Calculated properties

At the B3LYP-D4/C-PCM level, the aqueous cleavage of the Si-O bond of Si(OH)2(O⁻)-OSiH3 (a cluster model of SiO2 in an alkali) by water (helped by H3PO4) (3 further explicit waters, etchant at 1 mol/L, associative path) (remark: this method missed its lab check) shows a Gibbs energy rise at 25 °C (between the two points that set ωB97M-V's barrier) of 76.2 kJ/mol.

At the B2GP-PLYP-D3(BJ)//ωB97X-D3(BJ) level, the gas-phase dissociative ionization e⁻ + GeCl(NMe2) → Ge(NMe2)⁺ + Cl + 2 e⁻ (remark: not checked against measurements) shows a thermochemical threshold energy at 0 K of 10.57 eV.

At the r²SCAN level, Mn solute at the Σ5(210)[001] STGB in fcc Ir (one solute atom per 0.83 nm²) (remark: this method missed its lab check) shows a segregation energy from a substitutional site in bulk Ir (negative if bound) (most stable site) of -0.11 eV.

According to transition-state theory on r2SCAN+rVV10, MoCl5 adsorbed on a full inhibitor layer of acetylacetone (enol) (bound by Hacac → C5H7O2* + ½ H2; 2.7 per nm²) on clean W(110) (1.48 nm² cell, gas at 10 Pa) (remark: not checked against measurements; the inhibitors move aside, over an unknown barrier; with estimated vibrations) has a log10 of the equilibrium fractional coverage by the intact molecule, ignoring reactions (400 °C) of -2.5.

At the transition-state theory on rev-vdW-DF2//r2SCAN+rVV10 level, RuO4 adsorbed on a full inhibitor layer of 3-hexyne (bound by hexyne → C6H9* + ½ H2; 2.7 per nm²), less one molecule per cell, on clean Cu(111) (1.48 nm² cell) (remark: not checked against measurements; with estimated vibrations) shows a Arrhenius activation energy of molecular desorption (250 °C) of 2.43 eV, a log10 of the rate constant of molecular desorption in s⁻¹ (150 °C) of -11.9, a log10 of the rate constant of molecular desorption in s⁻¹ (250 °C) of -6.4 and a log10 of the rate constant of molecular desorption in s⁻¹ (350 °C) of -2.6.

At the transition-state theory on rev-vdW-DF2//r2SCAN+rVV10 (no better than guessing on published processes) level, the initial uptake of Mo(CO)6 after the inhibitor butanal (100 Pa; a full layer wherever it stays) on bare W(110) versus amorphous Si$_3$N$_4$ with surface densities of 4.3 nm⁻² NH$_2$ and 4.3 nm⁻² NH (precursor at 10 Pa) (remark: this method missed its lab check on sticking probabilities; first steps on ideal surfaces, not a film's selectivity; one patch of a glass that a learned potential made; the limits are for a further step that takes 1 s or no time; the slab has a lower form; this approach missed its lab check on selectivity; uptake on W(110) is rough) shows a lower limit of log10 of the uptake rate on W(110) over that on Si3N4 (350 °C) of -7.0 and a upper limit of log10 of the uptake rate on W(110) over that on Si3N4 (350 °C) of -5.3.

At the RPBE ΔSCF on r2SCAN+rVV10 geometries level, a surface Si atom (bonded to 4 Ni and Si, and to O of the adsorbate; 0.1 Å above the adsorbate-free surface's top heavy atom) beside reacted AlMe2(OiPr) (split into C4H10AlO (on Ni and Si) and CH3 (on Si)) on clean NiSi(010) (Pnma setting, b the shortest axis) (coverage 0.44 per nm²) (remark: its lab check passed, but had no case like this; the thin slab distorts; the surface is metastable, as it has a lower form; other products may be lower) shows a core-level Si 2p3/2 binding energy (from the Fermi level, calibrated to one measured line) of 100.09 eV and a core-level Si 2p3/2 binding-energy shift (relative to the substrate's own line) of 0.41 eV.

According to ωB97X-D3(BJ), gaseous GeMe2I2⁺ (doublet, rearranged, cation of: diiododimethylgermane) has a zero-point energy of 2.061 eV.

At the ωB97M-V/SMD//B3LYP-D4 level, the aqueous cleavage of the Si-H bond of SiH2(GeH3)-H (a cluster model of SiGe) by HF2⁻ (3 further explicit waters, etchant at 1 mol/L, associative path) (remark: this method missed its lab check) shows a Gibbs energy barrier at 25 °C (largest rise from the reactants or any minimum reached first) of 73.1 kJ/mol, a log10 of the Eyring rate per bond in s⁻¹ (25 °C, 1 mol/L of etchant) of 0.0 and a log10 of the second-order Eyring rate constant per bond in L mol⁻¹ s⁻¹ (25 °C, dilute limit) of 0.0.

According to HSE06 on r2SCAN geometries, a Zn atom (bonded to 4 O; 2.08 Å from the defect) at an O vacancy holding one H (charge +1; as H on metal; the missing O was bonded to 2 In and 1 Zn; nearest metals Zn at 2.1 Å, In at 2.1 Å, In at 2.1 Å, Ga at 3.0 Å and Zn at 3.5 Å) in a-InGaZnO$_4$ model prepared by cooling at 3 K/ps (remark: such values missed their lab check; a learned potential made the glass) has a quadrupole coupling C_Q of ⁶⁷Zn of 27.8 MHz.

According to RPBE//rev-vdW-DF2, the reaction Co(EtCp)2* + H* → Co(EtCp)* + EtCpH* on Al/Co-terminated CoAl(110) (EtCpH: 1-ethylcyclopentadiene) (remark: DFT didn't follow the whole path) has an activation barrier from the separately adsorbed reactants of 1.22 eV.

According to transition-state theory on rev-vdW-DF2//r2SCAN+rVV10, the reaction Ru(EtCp)2 → C14H17Ru* + H* (by C-H scission; Ru(EtCp)2 = bis(ethylcyclopentadienyl)ruthenium) at a full inhibitor layer of HCOOH (bound by HCOOH → CHO2* + ½ H2; 7.6 per nm²) on clean Ru(0001) (1.57 nm² cell, gas at 10 Pa) (remark: not checked against measurements; from a constrained structure, not a true saddle; the final products' energy is unknown; with estimated vibrations) has a log10 of the net rate per site in s⁻¹, ignoring competing reactions (150 °C) of -30.1, a log10 of the net rate per site in s⁻¹, ignoring competing reactions (250 °C) of -24.7 and a log10 of the net rate per site in s⁻¹, ignoring competing reactions (350 °C) of -20.9.

At the ωB97M-V without VV10//ωB97X-D3(BJ) level, gaseous NbOCl (name: chlorooxoniobium) shows a dipole moment of 4.53 D.

At the ωB97M(2)//PBE0-D3(BJ) level, the gas-phase reaction Cu(hfac)(CNMe) → Cu(hfac) + CNMe (CNMe: methyl isocyanide, hfac: hexafluoroacetylacetonato) (remark: this method missed its lab check) shows a bond dissociation enthalpy at 298 K of 208.4 kJ/mol.

At the r2SCAN+rVV10 level, a free-standing (010) film of 6 cation layers cut from monoclinic (P21/c) Hf0.5Zr0.5O2 (Hf and Zr in alternate planes, with 1 × (3 O replaced by 2 N) on each face per 27 Å² cell) (remark: not checked against measurements; the k-mesh can miss a band edge) shows an electron affinity (from the bulk band edge, face with the higher vacuum level) of 3.93 eV and an electron affinity (from the bulk band edge, face with the lower vacuum level) of 1.85 eV.

According to harmonic transition-state theory on r2SCAN+rVV10//rev-vdW-DF2, the reaction SiCH3* → CH3* + Si* on Si-terminated IrSi(011) (axes b < a < c) (remark: the same calculation in rev-vdW-DF2 missed its lab check on barriers) has a log10 of the forward rate constant in s⁻¹ (200 °C) of -1.1, a log10 of the forward rate constant in s⁻¹ (300 °C) of 1.2, a log10 of the forward rate constant in s⁻¹ (400 °C) of 2.9 and a log10 of the backward rate constant in s⁻¹ (300 °C, per site at unit coverages) of 0.4.

According to transition-state theory on RPBE//r2SCAN+rVV10, the reaction CH3* + H* → CH4(g) (recombinative desorption) at the two atoms of the upper terrace's last dimer (Ge-CH3 and Ge-H) on Si(001)-(2×1):H surface with SB steps of the rebonded type, bare only at the reaction site (4.73 nm² cell) (remark: r2SCAN+rVV10 missed its lab check on barriers) has a log10 of the rate constant of crossing the barrier in s⁻¹ (400 °C) of -2.4, a log10 of the rate constant of crossing the barrier in s⁻¹ (600 °C) of 1.3, a log10 of the rate constant of crossing the barrier in s⁻¹ (800 °C) of 3.6 and a log10 of the rate constant of crossing the barrier in s⁻¹ (1000 °C) of 5.1.

At the LAK + Boltzmann transport with a constant mean free path level, orthorhombic Y$_3$Pt$_2$Ga$_9$ (space group Immm) (r2SCAN structure, axes a < b < c) (remark: the same calculation in r2SCAN missed its lab check; a component's sign depends on the scattering that is assumed; so anisotropic that a polycrystal's value can lie far from the mean) shows an ordinary weak-field Hall coefficient at 295 K (negative if electron-like) (field along a) of 5.07 ×10⁻¹⁰ m³/C, an ordinary weak-field Hall coefficient at 295 K (negative if electron-like) (field along b) of 1.50 ×10⁻¹⁰ m³/C, an ordinary weak-field Hall coefficient at 295 K (negative if electron-like) (field along c) of -0.677 ×10⁻¹⁰ m³/C and an ordinary weak-field Hall coefficient at 295 K (negative if electron-like) (averaged over directions) of 1.97 ×10⁻¹⁰ m³/C.

According to ωB97M-V/SMD//B3LYP-D4 with 12 explicit outer waters, the reaction [Cu(H$_2$O)$_6$]²⁺ + C$_2$F$_3$O$_2$⁻ ⇌ [Cu(C$_2$F$_3$O$_2$)(H$_2$O)$_5$]⁺ + H$_2$O in aqueous solution (ligand, in any protonation state: trifluoroacetate) (remark: this method missed its lab check; the method's mean absolute error on like measurements is 1.8 log units) has a log10 of the binding constant at 25 °C of 2.7 and a standard Gibbs energy of reaction at 25 °C of -15.2 kJ/mol.

According to HSE, N-site S (SN) in orthorhombic Ta$_3$N$_5$ (on the 8f site with 3 Ta neighbours at a mean 2.01 Å) has a distance from the S atom to its nearest neighbour, Ta (charge +1) of 2.36 Å and a displacement of the S atom from the lattice site (charge +1) of 0.80 Å.

According to harmonic transition-state theory on optB88-vdW//rev-vdW-DF2, the reaction Ni(tmeda)* → Ni(CH3N(CH3)CH2CHN(CH3)CH3)* + H* on Ni(111) (tmeda: tetramethylethylenediamine) (remark: the same calculation in rev-vdW-DF2 missed its lab check on barriers; the barrier may be too low, as DFT didn't follow the whole path) has a log10 of the forward rate constant in s⁻¹ (200 °C) of -1.4, a log10 of the forward rate constant in s⁻¹ (300 °C) of 1.3, a log10 of the forward rate constant in s⁻¹ (400 °C) of 3.2 and a log10 of the backward rate constant in s⁻¹ (300 °C, per site at unit coverages) of 3.6.

At the scalar-relativistic PBE0 level, an isolated pair of neutral Ca and Kr atoms (lowest electronic state found, relative to the separate atoms) (remark: not checked against measurements) shows an interaction energy (0.6 Å apart) of 747.8 eV, an interaction energy (0.7 Å apart) of 469.1 eV, an interaction energy (0.8 Å apart) of 308.9 eV, an interaction energy (0.9 Å apart) of 206.7 eV, an interaction energy (1 Å apart) of 139.0 eV and an interaction energy (1.1 Å apart) of 95.79 eV.

At the LAK ΔSCF on r2SCAN geometries level, an In atom (neighbours O at 2.04, 2.08, 2.10 and 2.34 Å; H at 1.88 Å; nearest metal Ga at 3.14 Å; 1.88 Å from the defect) at an O vacancy holding two H (charge +2; as one H on metal and a hydroxyl; the missing O was bonded to 4 In; nearest metals In at 2.0 Å, In at 2.3 Å, In at 2.4 Å, In at 2.7 Å and In at 3.6 Å) in amorphous multicomponent oxide with In, Ga and Zn cations in a mole ratio of 2:1:1 (remark: not checked against measurements; a learned potential made the glass; without the cell's charged background, about 0.2 eV higher per unit of positive charge) shows a core-level In 3d binding-energy shift (relative to its element's mean in the defect-free film) of 0.16 eV.

According to r2SCAN+rVV10, the band of the O-H stretch of hydrogen-bonded OH bonded to Si (the lower in wavenumber of 2 such; one mode per cell) at the reacting site before the step O-H* + Hf(NEtMe)4 → O-Hf(NEtMe)3* + HNEtMe on amorphous SiO$_2$ slab bearing 4.1 OH per square nanometer of surface (1.5 nm² cell) (remark: not checked against measurements; one small patch, and a learned potential made the glass) has an infrared intensity (per cell, field normal to the surface) of 0.1 km/mol.